Formula, Space group, System, Method, Remark, Result
tetragonal rutile tin dioxide, -, "magnesium atom occupying a tin lattice site, spin state with total moment 2 μB for defect charge 0 and 1 μB for defect charge -1", DD-r2SCAN, "the carrier changes its orbital on the way; such barriers missed their lab check, and real ones can be far lower", Marcus capture barrier (electron capture at charge 0) 0.21 eV; Marcus capture barrier (hole capture at charge -1) 0.02 eV
non-crystalline In-Zn oxide of metal composition In:Zn = 5:1, -, "O atom (bonded to 4 In; 3.68 Å from the defect) at interstitial H (charge -1; as a hydroxyl; nearest metals Zn at 2.4 Å, Zn at 2.4 Å, Zn at 2.5 Å, In at 2.5 Å and In at 3.1 Å)", r2SCAN, "such values missed their lab check; a learned potential made the glass; metals trap two of the electrons, and in HSE06 such forms are almost never as stable as charge +1; includes a lasting rearrangement of the glass; the sign means little, as η is near 1", quadrupole coupling C_Q of ¹⁷O -1.95 MHz; field-gradient asymmetry η 0.93
HBr adsorbed on bare β-Si3N4(10-10), -, "coverage 0.76 per nm², intact", HSE06-D3//r2SCAN+rVV10, "not checked against measurements; at best metastable, as a reacted form is lower in r2SCAN+rVV10", adsorption energy (negative if bound) -0.77 eV
attack of HF2⁻(aq) that breaks the Ge–O bond of GeF3-OSi(OH)3 (a cluster representing germanium silicate), -, "3 extra explicit H2O, [etchant] = 1 M, associative pathway", r2SCAN-D4/SMD//B3LYP-D4, this method missed its lab check, "Gibbs energy of the first intermediate relative to the separated reactants (adduct, 25 °C) -73.8 kJ/mol; Gibbs energy of the second transition state relative to the separated reactants (Ge-O forms, 25 °C) -59.3 kJ/mol; Gibbs energy of the second intermediate relative to the separated reactants (adduct, 25 °C) -93.8 kJ/mol; Gibbs energy of the third transition state relative to the separated reactants (3 H transfers, 25 °C) -86.1 kJ/mol; Gibbs energy of the third intermediate relative to the separated reactants (adduct, 25 °C) -86.0 kJ/mol; Gibbs energy of the fourth transition state relative to the separated reactants (Ge-O breaks, 25 °C) -53.8 kJ/mol"
α-cristobalite SiO2(101) surface with 4.9 single silanols/nm², -, "etch step (*O)3SiF + HF(g) + H2O(g) → (*O)2SiF2 + *OH + H2O(g) (HF breaking the Si-O back bond, with H2O as the proton's relay; biaxially strained by -2%), cell area 1.57 nm²", HSE06-D3(BJ)//r2SCAN+rVV10, r2SCAN+rVV10 missed its lab check on barriers; a better way to the gas may need less, "overall barrier (largest rise from any state to a later one, desorption included) 1.60 eV"
"Si0.5Ge0.5(100) surface with every dimer capped by OH at Si and H at Ge, on alternating sides of the row", -, "reaction O-H* + WF6 → O-WF5* + HF (first ligand exchange), 1.22 nm² supercell", transition-state theory on HSE06-D3(BJ)//r2SCAN+rVV10 with a ωB97M-V cluster correction, r2SCAN+rVV10 missed its lab check on barriers; one random arrangement of the alloy, "log10 of the rate of crossing the barrier in s⁻¹ (from the gas at 1 Torr, per free site, 100 °C) -0.8; log10 of the rate of crossing the barrier in s⁻¹ (from the gas at 1 Torr, per free site, 200 °C) -0.5; log10 of the rate of crossing the barrier in s⁻¹ (from the gas at 1 Torr, per free site, 300 °C) -0.3; log10 of the rate of crossing the barrier in s⁻¹ (from the gas at 1 Torr, per free site, 400 °C) -0.1; log10 of the rate constant of crossing the barrier in s⁻¹ (from the adsorbed state, 100 °C) 4.2; log10 of the rate constant of crossing the barrier in s⁻¹ (from the adsorbed state, 200 °C) 6.1"
fluorinated m-HfO2(-111) with 18.3 F/nm², -, "reaction Hf(tfac)2* + 2 F* → Hf vacancy + HfF2(tfac)2(g) (tfac = trifluoroacetylacetonate) at a top Hf atom (originally bonded to 6 F; already out on the surface, 6.3 Å from its lattice site), 1.31 nm² supercell with the surface rebuilt", RPBE//r2SCAN+rVV10, "not checked against measurements; crowded by its periodic images; the surface has many rebuilt forms, and lower ones may exist; the surface is metastable, as it has a lower form", desorption energy of the etch product 0.31 eV
RuO4 on Si(110) terminated by one H atom per surface Si atom, -, "coverage 0.80 per nm², reacted: split into RuO3H (with H from the surface, on Si) and O (on Si), 1 Ru-O bond opened", rev-vdW-DF2//r2SCAN+rVV10, not checked against measurements; other products may be lower, reactive adsorption energy from the gas (negative if exothermic) -5.04 eV
zinc-blende GaAs, F-43m, "Si on Ga's site next to Zn on Ga's site, in its lowest form at each charge", HSE06, -, "relaxation volume (charge 0) -4.3 Å³; slope of the formation energy with tensile biaxial strain in the (001) plane (charge 0, minimum over orientations) 19 meV/%; slope of the formation energy with tensile biaxial strain in the (001) plane (charge 0, maximum over orientations) 24 meV/%; slope of the formation energy with tensile strain under uniaxial stress along [110] (charge 0, minimum over orientations) 9 meV/%; slope of the formation energy with tensile strain under uniaxial stress along [110] (charge 0, maximum over orientations) 12 meV/%"
non-crystalline In-Zn oxide of metal composition In:Zn = 1:1, -, O atom (of those within 4 Å) whose 1s level changes most at an O vacancy (charge +2), HSE06 on r2SCAN geometries, such values missed their lab check; a learned potential made the glass; some sites aren't minima in HSE06; some sites include a lasting rearrangement of the glass, size of the quadrupole coupling C_Q of ¹⁷O (mean over the 8 sites where it's bonded to 3 In and 1 Zn) 2.55 MHz; size of the quadrupole coupling C_Q of ¹⁷O (mean over the 6 sites where it's bonded to 1 In and 3 Zn) 2.94 MHz
gaseous ZnCl(OiPr), -, name: chloro(isopropoxo)zinc, binary-encounter-Bethe (BEB) theory on G0W0 levels//ωB97X-D3(BJ), not checked against measurements, "electron-impact ionization rate coefficient (Maxwellian electrons, kT = 2 eV) 2.7e-16 m³/s; electron-impact ionization rate coefficient (Maxwellian electrons, kT = 3 eV) 2.5e-15 m³/s; electron-impact ionization rate coefficient (Maxwellian electrons, kT = 5 eV) 1.8e-14 m³/s; electron-impact ionization rate coefficient (Maxwellian electrons, kT = 10 eV) 1e-13 m³/s"
non-crystalline In2O3, -, "O atom (bonded to 4 In; 2.70 Å from the defect) at an O vacancy holding two H (charge 0; as two H on metals; the missing O was bonded to 4 In; nearest metals In at 2.0 Å, In at 2.2 Å, In at 2.3 Å, In at 2.4 Å and In at 3.3 Å)", r2SCAN, not checked against measurements; a learned potential made the glass; with the core hole its sign may differ, initial-state O 1s binding-energy shift (relative to its element's mean in the defect-free film) 0.55 eV; initial-state O 1s binding-energy shift (relative to the same atom without the defect) 0.19 eV